Computed values

| Formula | Symmetry | Functional | Remark | Result |
|---|---|---|---|---|
| ZrTaSi | Fmmm | DFT-r2SCAN | - | λ$_{ep}$ 0.366; mean free path of electrons at 300 K 5.789 nm |
| Cs3Li3P2 | R-3m | SCAN | doubtful: it includes the strain energy of another functional's geometry | formation enthalpy -0.6 eV atom⁻¹ |
| Mg2Al3InO8 | Cm | optB88-vdW | - | volume 10 Å^3/atom |
| BaAgC2 | P4/mmm | DFT-PBEsol | - | lowest zone-centre optic mode frequency (negative when imaginary) -248.2 1/cm |